When the tungsten interstitial (W(i)) in baddeleyite-type hafnium oxide (total magnetic moment 1 μB for q = -1 and 0 μB for q = -2) is calculated with HSE06 (remark: such values missed their lab check), the Franck–Condon relaxation energy in charge state -1 after a vertical transition from charge state -2 is 0.80 eV, the Huang–Rhys S of the final charge state -1 after a vertical transition at the geometry of charge state -2 is 34, the effective mode energy in charge state -1, one-dimensional -1/-2 configuration coordinate is 17 meV, the Franck–Condon relaxation energy in charge state -2 after a vertical transition from charge state -1 is 0.94 eV, the Huang–Rhys S of the final charge state -2 after a vertical transition at the geometry of charge state -1 is 41 and the effective mode energy in charge state -2, one-dimensional -1/-2 configuration coordinate is 17 meV.

We ran HSE06 on a pair made of sulfur at the oxygen position and phosphorus at the silicon position (S(O)–P(Si)) in alpha-quartz silica (space group P3221) (charge 0, spin 1/2, about C1 symmetry, nucleus: O with 1 P at 1.63 Å and 1 Si at 1.64 Å, 1.63 Å from the atom with the most spin) (remark: this charge is never the stable one) and found that its ¹⁷O A-tensor eigenvalue of smallest magnitude is -63.3 MHz, its intermediate-magnitude principal value of the ¹⁷O hyperfine tensor is -65.4 MHz, its ¹⁷O principal hyperfine coupling constant (largest in magnitude) is -142 MHz and its core-polarization contribution to the ¹⁷O isotropic hyperfine coupling constant is 19.9 MHz.

When cadmium at the scandium position (Cd(Sc)) in ScAl (space group Pm-3m) (element-rich limits at μi = μi(pure element) or where a vacancy formation energy reaches zero, other compounds neglected) is calculated with PBEsol on r²SCAN geometries (remark: not checked against measurements), the Cd impurity formation energy in the Sc-rich limit, referenced to bulk Cd is 1.17 eV and the Cd impurity formation energy in the Al-rich limit, referenced to bulk Cd is 0.24 eV.

When the reaction O-AlEt2* + O3 → O-AlEt(OOOEt)* (oxidant's insertion; following O-H* + AlEt3 → O-AlEt2* + C2H6; the grafted Al is bonded to one O and one OH of the surface) on hydroxylated alpha-Al2O3 (0001) surface with 15.3 bridging OH groups per square nanometre (cell cross-section 1.37 nm² parallel to the surface) is calculated with r²SCAN+rVV10, the r(Al-O), bond formed, in the product geometry is 1.81 angstrom and the r(C-O), bond formed, in the product geometry is 1.44 angstrom.

When an Al atom (in C2H6Al; bonded to 2 C, and to 2 O of the surface) of the adsorbed product of the step O-H* + AlMe3 → O-AlMe2* + CH4 on GaAs(110), with one OH on each top Ga and one H on each top As (coverage 0.74 per nm²) is calculated with r²SCAN on r²SCAN+rVV10 geometries (remark: the surface is metastable, as it has a lower form; the product may have lower forms), the Bader effective charge of aluminum in the ground state is 2.37 e, the Bader charge of Al with the core hole (hole charge included) is 2.58 e and the screening electrons gained by the adsorbate with the core hole (Bader count, which overstates charge transfer) is 0.27.

We ran rev-vdW-DF2 on Pt(CH2CHCH2)2 on Pt(111) and found that its shortest bond between an Pt atom of the adsorbate and an Pt atom of the surface is 2.60 angstrom, its nearest surface Pt distance from adsorbate C is 2.10 angstrom, its d_max(Pt-C) within the adsorbate is 2.21 angstrom and its largest C-C bond length inside the adsorbate is 1.50 angstrom.

We ran HSE06 on a pair made of a carbon substitutional and a bismuth substitutional (C(Si)–Bi(Si)) in diamond cubic silicon (most stable configuration of each charge state) and found that its shift of the defect formation energy on -1.5% hydrostatic volume change, q = -1, Fermi level pinned at the valence band maximum is -66 meV, its shift of the defect formation energy on +1.5% hydrostatic volume change, q = -1, Fermi level pinned at the valence band maximum is 59 meV, its ΔEf at -2% biaxial strain in the (001) plane, lowest-energy defect orientation, q = -1, EF = E_VBM is -248 meV, its change in defect formation energy at -1% strain under uniaxial stress along [110] for charge state -1, most favorable orientation, Fermi level at the VBM is -165 meV and its change in defect formation energy at +1% strain under uniaxial stress along [110] for charge state -1, most favorable orientation, Fermi level at the VBM is -88 meV.

We ran r²SCAN+rVV10//rev-vdW-DF2 on the reaction Ru(cyclo[C(C(CH3)2)CHCHC(CH3)CHCH])(chd)* → Ru(chd)* + cyclo[C(C(CH3)2)CHCHC(CH3)CHCH]* on Ru(10-11) (chd: 1,3-cyclohexadiene) (remark: the same calculation in rev-vdW-DF2 missed its lab check; an adsorbate's ring lies on the surface, and has nearly left its metal; the saddle has no imaginary mode on a rigid slab; the barrier may be too low, as DFT didn't follow the whole path) and found that its energy barrier for the surface reaction from the adsorbed initial state is 0.65 eV.

We ran PBEsol on HSE06 geometries on chromium at the silicon position (Cr(Si)) in zinc-blende silicon carbide (3C polytype, charge 0, spin 1, about Td symmetry, nucleus: Si with 4 C at 1.88 to 1.89 Å, 3.09 Å from the atom with the most spin, mean of 12 alike) (remark: the isotropic part lacks core polarization) and found that its isotropic part of the ²⁹Si hyperfine tensor is -17.0 MHz and its anisotropic part b of the silicon-29 hyperfine interaction (where A∥ = a + 2b) is -1.12 MHz.

We ran G0W0@ωB97X-D3(BJ)//ωB97X-D3(BJ) on gaseous Zn(vinyl)2 (name: divinylzinc) (remark: not checked against measurements) and found that its binding energy of occupied level 8, counted from the highest, with levels of like energy grouped is 16.6 eV, its binding energy of occupied level 9, counted from the highest, with levels of like energy grouped is 16.9 eV, its binding energy of occupied level 10, counted from the highest, with levels of like energy grouped is 16.9 eV, its binding energy of occupied level 11, counted from the highest, with levels of like energy grouped is 18.6 eV, its binding energy of occupied level 12, counted from the highest, with levels of like energy grouped is 18.9 eV and its binding energy of occupied level 13, counted from the highest, with levels of like energy grouped is 23.9 eV.